Calculated properties

B1 zinc monoxide(110) surface, 9.1 Å slab by PET-MAD-S 1.6 (machine-learned potential) -> surface energy 1.75 J/m²
Ge2Se3S [P1] by HSE (remark: doubtful: it includes the strain energy of another functional's geometry) -> energy of mixing from GeSe2 and GeS2 in the Fdd2 structure 3.846 meV/atom
AgCu(112̄0) surface [R3̄m], 5.5 Å slab by r²SCAN -> theoretical band gap 0.00 eV
YInGeSiO₇ [P1] by GGA-PBE -> mean distance from In to its 6 nearest neighbours 2.205 Å